DFT results

At the r²SCAN+rVV10 level, Pr2Ni2Br [P63/mmc, no. 194] shows an area-averaged γ of the equilibrium crystal shape (ECS) of 0.94 J m⁻², a Wulff area fraction of the main facet family of 35 %, a flatness of the crystal's equilibrium form of 1.92, an elongation of the Wulff shape of 1, a Wulff crystal sphericity of 0.89 and an E_f of a 5 nm nanoparticle of -0.664 eV per atom. At the HSE level, RbLiBa2Th4CO3F12 [C2/m] shows a theoretical smallest valence-to-conduction band separation at the same k-point of 2.96 eV. At the HSE level, Be4ZrN4 [C2/c, no. 15] shows a theoretical smallest valence-to-conduction band separation at the same k-point of 3.39 eV. According to r²SCAN, Ba2Cd3O5 [C2/m, no. 12] has a total magnetic moment per atom of 0.0 μB per atom. At the r²SCAN level, KLaMg3Sb4O15 [P-3] shows a mass per unit volume of 5.17 g cm⁻³, a formation energy with respect to competing phases of 35 meV per atom and a cohesive energy per atom of 4.81 eV per atom. At the r²SCAN level, VWNiPt3 [Pmmn, no. 59] shows a maximum atomic magnetic moment μ_max of 1.13 μ_B, a saturation magnetisation μ_0M_s of 0.00 T, a Fermi-level spin polarization magnitude of 0.00 % and an energy change from FM to the most stable non-FM ordering of -62 meV per magnetic atom. When Al2TiO5 (Cmcm) is measured, the density is 3.68 g/cm³ (theoretical full density). According to r²SCAN, beta-aluminum titanate [Cmcm, no. 63] has a mass per unit volume of 3.73 g cm⁻³, a formation energy with respect to competing phases of 23 meV per atom and a cohesive energy per atom of 6.55 eV per atom. At the r²SCAN level, Ba6Mg19Al4 [F-43m, no. 216] shows a total magnetic moment per atom of 0.0 μB per atom. At the r²SCAN level, Y2BiGaO7 [P-1, no. 2] (element: O) shows a surface oxygen vacancy formation energy of -0.06 eV. According to RPBE, the (100) surface of Mo16Ru19Ir18Zn27 [Amm2] has a RPBE ΔE_ads(*C) of 2.82 eV. At the HSE level, Ba2SrSiO5 [I4/mcm, no. 140] shows a theoretical band-gap energy of 4.9 eV. At the r²SCAN level, Ga6Al10B [R3m] shows a V/N of 16 Å³ per atom.